Zr₂₃O₄N₂₈ (space group #12) by DFT (r2SCAN) → net magnetic moment 0.00 μB/atom
RbLa₂InGeTe₂ (space group #194) by r2SCAN+rVV10 → volume 34.3 Å³/atom
Zr₅As₄ (space group #193) by DFT (r2SCAN) → formation energy -1.12 eV/atom
CsZrTe₂(112̄3) (space group #166) by r2SCAN+rVV10 → surface energy 0.39 J/m2
Ag₂PbMgSe₄ (space group #82) by HSEsol → theoretical band gap 0.53 eV
TmMo₆S₈ (space group #148) by DFT (r2SCAN) (remark: 4f moments left out) → net magnetic moment 0.00 μB/atom
MgC₂(001) (space group #136) by band alignment in G0W0 (on r2SCAN's bands) (remark: the crystal distorts in a learned potential) → ionisation energy by G0W0 7.93 eV, electron affinity by G0W0 at the most stable face 3.19 eV
CuB₂O₄(123) (space group #82) by r2SCAN+U (remark: may be polar) → surface energy 0.96 J/m2
InPO₄ (space group #141) by DFT (r2SCAN) → net magnetic moment 0.00 μB/atom
Nb2MoO3 (space group P4/mmm) by DFT (PBEsol) → formation energy -1.86 eV/atom
ordered Mn₂Ga₀.₅Al₂.₅ (space group #12) by DFT (r2SCAN) → bulk modulus 92 GPa
Ca₄Y₂InO₄ (space group #139) by DFT (r2SCAN) → surface energy of the lowest termination of the easiest face 0.79 J/m²
TiPt₂(001) (space group #71) by DFT (r2SCAN) → work function 5.03 eV
ordered PtGe₀.₅Si₀.₅(111) (space group #11) by DFT (r2SCAN) → work function 4.96 eV
Sr₁₂Al₁₄O₃₃ (space group #82) by DFT (r2SCAN) → net magnetic moment 0.00 μB/atom
Ti₄Re₂OsPd (space group #123) by DFT (r2SCAN) → formation energy -0.58 eV/atom
Li₇Pt₂Ag₉Sn₆(0001) (space group #156), slab: large by RPBE → adsorption energy of H by RPBE -0.24 eV, adsorption energy of S by RPBE -0.99 eV, adsorption energy of H less that of S by RPBE 0.75 eV
BaLaY₄O₈ (space group #31) by DFT (r2SCAN) → surface energy of the lowest termination of the easiest face 0.58 J/m², work function of the lowest termination of the easiest face 1.86 eV
La3ThN4 (space group Pm-3m), (100) surface by DFT (r2SCAN) (remark: on the LaThN2 side of (100), N next to La and Th, H to N) → energy of NH3's fragments side by side in r2SCAN -1.10 eV
LiGaSi₂N₄ (space group #82) by hybrid DFT (HSE06) → theoretical least direct gap 4.87 eV, theoretical band gap with spin-orbit coupling 4.57 eV, density 4.00 g/cm³, energy above competing phases 25 meV/atom
SrCu₂Te₂ (space group #62) by DFT (r2SCAN) → density 6.34 g/cm³, cohesive energy 3.62 eV/atom
SrLaScHfO₆ (space group #7) by DFT (r2SCAN) → formation energy -3.73 eV/atom
LaYTiO₅ (space group #11) by DFT (r2SCAN) → formation energy -3.70 eV/atom
Ba₂CeO₄ (space group #139) by DFT (r2SCAN) → volume 19.0 Å³/atom
Ag₄Hg₄V₃O₁₂(AsO₄) (space group #36) by DFT (r2SCAN) → density 7.17 g/cm³, energy above competing phases 21 meV/atom, cohesive energy 3.99 eV/atom
Nb₂SiSe₂ (space group #194) by DFT (r2SCAN) → bulk modulus 43 GPa
Ti₃ReAl₂ (space group #164) by DFT (r2SCAN) (remark: the magnetic order is undecided) → net magnetic moment 0.00 μB/atom
K₃LaIrO₆ (space group #167) by r2SCANh → theoretical least direct gap 1.88 eV, density 4.87 g/cm³, energy above competing phases 32 meV/atom
Hf₂OsBi (space group #123) by DFT (r2SCAN) → volume 21.1 Å³/atom
Pd₆Zn₂Si (space group #189) by DFT (r2SCAN) → formation energy -0.52 eV/atom
VMoC2 (space group P63/mmc) by DFT (r2SCAN) → largest atomic moment 0.77 μB, magnetisation 0.30 T, size of the spin polarisation at Fermi level 90 %, lead of parallel spins over the best other order 33 meV per magnetic atom
CdSnSe₂ (space group #166), neutral cadmium vacancy, Cd-rich by DFT (r2SCAN) → formation energy 0.91 eV